Computed values

rhombohedral GeSb2Te4 (No. 166) | r2SCAN | electron-phonon coupling strength calculated with r2SCAN for 0.05 added electrons per atom: 0.80 | logarithmic moment ω_log of the r2SCAN Eliashberg spectral function at a doping level of 0.05 e⁻/atom: 8.6 meV | anisotropic T_c at a doping of 0.05 electrons per atom (r2SCAN): 4.8 K | T_c at 0.05 e/atom electron doping (r2SCAN): 4.6 K
orthorhombic HfSiTe3 (No. 62) | r2SCAN | electron-phonon coupling strength calculated with r2SCAN for 0.05 added electrons per atom: 0.57 | logarithmic moment ω_log of the r2SCAN Eliashberg spectral function at a doping level of 0.05 e⁻/atom: 7.1 meV | anisotropic T_c at a doping of 0.05 electrons per atom (r2SCAN): 1.6 K | T_c at 0.05 e/atom electron doping (r2SCAN): 1.4 K
NdAgOS (P4/nmm) | r2SCAN (remark: the doped crystal may be unstable) | electron-phonon coupling strength calculated with r2SCAN for 0.05 added electrons per atom: 0.78 | logarithmic moment ω_log of the r2SCAN Eliashberg spectral function at a doping level of 0.05 e⁻/atom: 9.4 meV | anisotropic T_c at a doping of 0.05 electrons per atom (r2SCAN): 5.0 K | T_c at 0.05 e/atom electron doping (r2SCAN): 4.7 K
rhombohedral Bi2GeTe4 (No. 166) | r2SCAN | electron-phonon coupling strength calculated with r2SCAN for 0.05 added electrons per atom: 0.59 | logarithmic moment ω_log of the r2SCAN Eliashberg spectral function at a doping level of 0.05 e⁻/atom: 6.0 meV | anisotropic T_c at a doping of 0.05 electrons per atom (r2SCAN): 1.4 K | T_c at 0.05 e/atom electron doping (r2SCAN): 1.3 K